According to r2SCAN meta-GGA, InAlN2 in R3m, no. 160 has a lattice constant a of 3.302 Å and a lattice constant c of 16.43 Å. At the r2SCAN meta-GGA level, TiHfCN in R3m, no. 160 shows a lattice constant a of 3.145 Å and a lattice constant c of 15.35 Å. According to DFT (PBEsol), TaPbS2 in P63/mmc, no. 194 has a lattice constant a of 3.326 Å and a lattice constant c of 17.78 Å. Experimentally, TaPbS2 (P63/mmc) has a = 3.3 Å (hexagonal). At the PBE+D3(BJ) level, a substitutional Cl impurity at the S site (Cl(S)) in 2H-WS2 (1-in-16 doping, with +3% equibiaxial strain parallel to (0001)) shows a lattice constant a of 3.248 Å, a lattice constant c of 12.01 Å, a mean distance from the doped site to its 3 nearest neighbours of 2.541 Å and a change in volume per atom of 0.018 %. According to DFT-LDA, Al2AsSb in R3m, no. 160 has a lattice constant a of 4.148 Å, a lattice constant c of 20.37 Å, a density of 4.114 g/cm³, a mean distance to the nearest neighbour of 2.496 Å and a shortest distance between two atoms of 2.446 Å. According to DFT (PBE), a substitutional Br impurity at the S site (Br(S)) (next to 3 Al and 1 Ga) in GaAlS3 in P-1, no. 2 (site fraction 1/18) (remark: doubtful: the cells may differ in a second way, such as a distortion that only some of them made, so their differences needn't come from the stated change) has a lattice constant a of 3.635 Å, a lattice constant b of 7.144 Å, a lattice constant c of 8.014 Å and a change in volume per atom of 1.805 %. At the DFT (PBEsol) level, Cu substituting for Zn (site 1 of 2) in MgZn2S3 in R3m (1 in 8) shows a lattice constant a of 3.823 Å, a lattice constant c of 28.48 Å, a mean distance from the doped site to its 4 nearest neighbours of 2.290 Å and a change in volume per atom of -1.029 %. At the DFT (PBE) level, a substitutional La impurity at the Ba site (La(Ba)) in Ba2NbRuO6 in Fm-3m, no. 225 (site fraction 1/8) shows a lattice constant a of 8.133 Å, a mean distance from the doped site to its 12 nearest neighbours of 2.792 Å and a change in volume per atom of -0.454 %.